First-principles data

[r2SCAN+rVV10] amorphous Zr0.51Si0.49Ox (remark: a learned potential made the glass): mass density = 3.820 g/cm³, modulus of elasticity = 94.3 GPa, average coordination number of the cations = 5.07, average bond length = 1.924 Å, energy of formation ΔEf = -3.27 eV atom⁻¹